TiN(001)/amorphous HfO2/TiN(001), N vacancy (4.2 Å into the electrode from the electrode's outer plane; nearest its centre are Ti at 2.2 Å, Ti at 2.2 Å and Ti at 2.2 Å) in a stack
functional: PBEsol on r2SCAN geometries
remark: atoms' shifts narrowly missed their lab check; one small model of the interface; the stack has a lower, rebuilt form
mean defect-induced chemical shift of the titanium 2p binding energy (initial state, 6 atoms at 2.2 Å from the defect centre): -0.30 eV
defect-induced N 1s core-level binding-energy shift without final-state effects, for an individual atom 2.9 Å from the defect centre: 0.03 eV
mean defect-induced chemical shift of the nitrogen 1s binding energy (initial state, 10 atoms at 3.0 Å from the defect centre): 0.03 eV